Relaxed structures from a DFT study of interstitial H in Ta2O5 (C2/c)

They can include metastable forms and reference structures, such as a clean host or a free molecule. Learned potentials proposed many of the starting structures, and made any amorphous part.

A periodic cell (HO50Ta20, charge +1), relaxed in r2SCAN with forces of up to 0.68 eV/Å left:
71
Lattice="6.4114 -7.3006 0.0282 -7.7548 -2.4335 5.341 -5.068 -7.3006 -5.3974" pbc="T T T"
Ta -0.785 -13.411 -4.104
O -5.421 -6.819 -4.058
Ta -3.644 -10.965 -3.953
Ta -3.65 -6.104 -3.978
O -1.813 -14.952 -3.389
O -1.8 -10.08 -3.371
O 2.108 -11.899 -2.829
O -4.318 -9.47 -2.846
O -7.205 -10.014 -2.584
O -0.787 -7.559 -2.563
O -0.787 -12.437 -2.544
O -3.294 -11.828 -2.009
O 3.112 -9.369 -1.995
O -3.301 -6.954 -2.025
Ta -7.887 -8.509 -1.478
O -6.088 -12.659 -1.369
Ta -1.45 -10.934 -1.426
O -6.108 -7.808 -1.371
Ta -1.463 -6.068 -1.439
Ta -4.317 -13.383 -1.315
Ta 2.105 -10.918 -1.271
O 0.32 -10.228 -1.343
Ta -4.32 -8.489 -1.286
O 0.315 -5.353 -1.338
Ta 2.091 -6.034 -1.229
O -2.484 -14.259 -0.713
O -8.879 -11.812 -0.74
O -2.48 -9.399 -0.691
O 3.939 -6.942 -0.671
O -2.478 -4.515 -0.705
O -4.986 -14.868 -0.173
O -4.988 -9.995 -0.16
O 1.431 -7.577 -0.159
O -4.988 -5.135 -0.176
O 1.434 -2.707 -0.132
O -7.861 -14.33 0.131
O -1.408 -11.928 0.145
O -7.85 -9.426 0.135
O -1.478 -7.03 0.131
O -1.453 -2.15 0.131
O -10.382 -10.084 0.624
O -3.972 -12.512 0.685
O -3.993 -7.643 0.667
O 2.442 -5.216 0.697
O -3.97 -2.785 0.656
Ta -8.556 -10.971 1.217
Ta -2.126 -8.538 1.248
H -6.778 -7.947 1.217
Ta -8.649 -6.038 1.213
Ta -2.099 -3.641 1.222
O -6.775 -11.673 1.312
O -0.36 -9.252 1.33
O -6.768 -6.955 1.308
O -0.346 -4.386 1.337
Ta -5.023 -10.927 1.424
Ta 1.42 -8.547 1.406
Ta -4.89 -6.038 1.41
O -3.15 -10.075 1.996
O -9.551 -7.642 1.951
O -3.153 -5.214 1.965
O -5.681 -9.417 2.498
O 0.74 -7.042 2.522
O -5.733 -4.644 2.511
O -2.137 -7.558 2.812
O -8.541 -5.133 2.794
O -4.647 -2.112 3.334
O -4.636 -6.947 3.367
Ta -2.803 -10.897 3.93
O -1.021 -10.223 4.023
Ta -2.787 -6.08 3.962
Ta -5.665 -3.646 4.082
